First-principles data

At the r2SCAN+rVV10 level, the reaction Si-C + HCl → Si-Cl + H-C of one molecule with one Si-C bond in amorphous silicon oxycarbide with 9% C and no H (modelled as Si42C10O64) (at one 1.88 Å bond picked for a low product, with the attacked Si bonded to 3 O and 1 C, and the leaving C to 4 Si at angles of 108°, 110° and 128° to the bond) (remark: the glass is a bond-switching model) shows a change in zero-point energy on forming the prereaction complex from the gas-phase molecule and the empty glass of 0.04 eV and a ZPE correction to the reaction energy (from the gas-phase molecule and pristine glass) of 0.17 eV.

According to r2SCAN+rVV10, the reaction Ge-Se + H2 → Ge-H + H-Se of one molecule with one Ge-Se bond in GeSe in non-crystalline form (one bond chosen for product stability, 2.4 Å long, coordination 4 Se at the attacked Ge and 2 Ge at the leaving Se, angle at that Se 94°) (remark: a learned potential made the glass) has a change in zero-point energy on forming the prereaction complex from the gas-phase molecule and the empty glass of 0.08 eV, a zero-point energy correction to the transition-state energy relative to the free gas and the empty glass of 0.03 eV and a ZPE correction to the reaction energy (from the gas-phase molecule and pristine glass) of 0.12 eV.

At the r2SCAN+rVV10 level, the reaction Si-N + H2 → Si-H + H-N of one molecule with one Si-N bond in a-SiCN:H with 21 at.% H (modeled as Si46N32C26H28) (one 1.94 Å bond picked for low TS energy and forming Si–N–Si angles of 103° and 144°, with 2 N and 2 C on the attacked Si and 3 Si on the leaving N) (remark: the glass is a bond-switching model; this glass's gap and easiest reactions may be those of defects) shows a change in zero-point energy on forming the prereaction complex from the gas-phase molecule and the empty glass of 0.11 eV, a zero-point energy correction to the transition-state energy relative to the free gas and the empty glass of 0.15 eV and a ZPE correction to the reaction energy (from the gas-phase molecule and pristine glass) of 0.33 eV.

According to r2SCAN+rVV10, the reaction La-O + H2 → La-H + H-O of one molecule with one La-O bond in amorphous La2Si2O7 (at one 2.43 Å bond picked as typical, with the attacked La bonded to 8 O, and the leaving O to 1 Si and 2 La at angles of 108° and 157° to the bond) (remark: a learned potential made the glass) has a change in zero-point energy on forming the prereaction complex from the gas-phase molecule and the empty glass of 0.16 eV.

According to r2SCAN+rVV10, the reaction Zn-O + CH3OH → Zn-OCH3 + H-O of one molecule with one Zn-O bond in amorphous InGaZnO4 (at one 1.99 Å bond picked as typical, with the attacked Zn bonded to 5 O, and the leaving O to 3 Zn and 1 Ga at angles of 101°, 105° and 132° to the bond) (remark: a learned potential made the glass; other bonds change too) has a change in zero-point energy on forming the prereaction complex from the gas-phase molecule and the empty glass of 0.11 eV and a ZPE correction to the reaction energy (from the gas-phase molecule and pristine glass) of 0.08 eV.

According to r2SCAN+rVV10, the reaction Si-O + H2 → Si-H + H-O of one molecule with one Si-O bond in normal-density amorphous SiO2 generated by bond switching (one bond chosen for product stability, 1.64 Å long, coordination 4 O at the attacked Si and 2 Si at the leaving O, angle at that O 143°) (remark: the glass is a bond-switching model) has a change in zero-point energy on forming the prereaction complex from the gas-phase molecule and the empty glass of 0.03 eV, a zero-point energy correction to the transition-state energy relative to the free gas and the empty glass of 0.12 eV and a ZPE correction to the reaction energy (from the gas-phase molecule and pristine glass) of 0.24 eV.

According to r2SCAN+rVV10, the reaction Si-OH + HBr → Si-Br + H2O of one molecule with one Si-OH bond in amorphous SiO2 network averaging 1/6 OH group per Si atom (model stoichiometry Si36O75H6) (for one reaction site picked to give a low-energy transition state, where O joining 1 H and 1 Si at 125° is displaced from Si bonded to 4 O, breaking a 1.61 Å bond) (remark: the glass is a bond-switching model) has a change in zero-point energy on forming the prereaction complex from the gas-phase molecule and the empty glass of 0.05 eV and a zero-point energy correction to the energy of reaction (from the gas-phase molecule and the empty glass, with the by-product released as free gas) of 0.06 eV.

At the r2SCAN+rVV10 level, the reaction Si-C + H2S → Si-SH + H-C of one molecule with one Si-C bond in a-SiOCN (11 at.% H, Si40O40N18C10H14 supercell) (representative 1.88 Å bond, attacked Si with 2 O, 1 N and 1 C neighbours, leaving C with 4 Si neighbours at 105°, 111° and 122° to the bond) (remark: the glass is a bond-switching model) shows a change in zero-point energy on forming the prereaction complex from the gas-phase molecule and the empty glass of 0.08 eV, a zero-point energy correction to the transition-state energy relative to the free gas and the empty glass of 0.01 eV and a ZPE correction to the reaction energy (from the gas-phase molecule and pristine glass) of 0.19 eV.

According to r2SCAN+rVV10, the reaction Si-H + HCl → Si-Cl + H2 of one molecule with one Si-H bond in amorphous hydrogenated silicon with 10 at.% hydrogen content (simulated as H12Si108) (typical single bond, r = 1.49 Å, attacked Si (2 H, 2 Si), leaving H (1 Si)) (remark: a learned potential made the glass; some cells of the glass have a lower form) has a change in zero-point energy on forming the prereaction complex from the gas-phase molecule and the empty glass of 0.04 eV, a zero-point energy correction to the transition-state energy relative to the free gas and the empty glass of 0.02 eV and a zero-point energy correction to the energy of reaction (from the gas-phase molecule and the empty glass, with the by-product released as free gas) of -0.08 eV.

According to r2SCAN+rVV10, the reaction Si-CH3 + CH3OH → Si-OCH3 + CH4 of one molecule with one Si-CH3 bond in Si30C10O55H30 supercell representing OSG (SiCOH) with 1 terminal methyl per 3 Si (one bond chosen as typical, d = 1.83 Å, attacked Si: O 1.61/1.63/1.65 Å, C 1.83 Å, leaving C: 3 H + 1 Si, at 110/111/112° to the bond) (remark: the glass is a bond-switching model) has a change in zero-point energy on forming the prereaction complex from the gas-phase molecule and the empty glass of 0.03 eV, a zero-point energy correction to the transition-state energy relative to the free gas and the empty glass of -0.05 eV and a zero-point energy correction to the energy of reaction (from the gas-phase molecule and the empty glass, with the by-product released as free gas) of -0.02 eV.

According to r2SCAN+rVV10, the reaction Ta-O + HBr → Ta-Br + H-O of one molecule with one Ta-O bond in Ta2O5 in non-crystalline form (one bond selected for low TS and product energies, r = 1.9 Å, CN(attacked Ta) = 5 O, CN(leaving O) = 2 Ta, angle at the leaving atom 147°) (remark: a learned potential made the glass) has a change in zero-point energy on forming the prereaction complex from the gas-phase molecule and the empty glass of 0.07 eV.

According to r2SCAN+rVV10, the reaction Mg-O + HF → Mg-F + H-O of one molecule with one Mg-O bond in MgAl2O4 in non-crystalline form (a single bond of length 1.96 Å selected for low TS energy, target Mg bound to 5 O, departing O bound to 2 Al plus 1 Mg at 109° and 133° from the bond) (remark: a learned potential made the glass; other bonds change too) has a change in zero-point energy on forming the prereaction complex from the gas-phase molecule and the empty glass of 0.06 eV.

At the r2SCAN+rVV10 level, the reaction W-O + NH3 → W-NH2 + H-O of one molecule with one W-O bond in WO3 in non-crystalline form (typical W–O bond (1.69 Å) whose attacked W has 6 O neighbours and whose leaving O has 1 W neighbours) (remark: a learned potential made the glass; other bonds change too; its cells are open ones, with large voids) shows a change in zero-point energy on forming the prereaction complex from the gas-phase molecule and the empty glass of 0.13 eV.

According to r2SCAN+rVV10, the reaction Ga-O + NH3 → Ga-NH2 + H-O of one molecule with one Ga-O bond in amorphous Ga2O3 (at one 1.79 Å bond picked for a low transition state and for a low product, with the attacked Ga bonded to 4 O, and the leaving O to 2 Ga at an angle of 103° to the bond) (remark: a learned potential made the glass; other bonds change too; includes a lasting rearrangement of the glass) has a change in zero-point energy on forming the prereaction complex from the gas-phase molecule and the empty glass of 0.13 eV.

According to r2SCAN+rVV10, the reaction Si-C + CH3OH → Si-OCH3 + H-C of one molecule with one Si-C bond in a-SiC:H (42 at.% H, Si40C44H60) (reaction at Si having 1 Si–H and 3 Si–C bonds, cleaving a representative 1.86 Å bond to C that is 4-fold coordinated by Si at 95°, 104° and 109° to the cleaved bond) (remark: the glass is a bond-switching model) has a change in zero-point energy on forming the prereaction complex from the gas-phase molecule and the empty glass of 0.11 eV, a zero-point energy correction to the transition-state energy relative to the free gas and the empty glass of -0.01 eV and a ZPE correction to the reaction energy (from the gas-phase molecule and pristine glass) of 0.10 eV.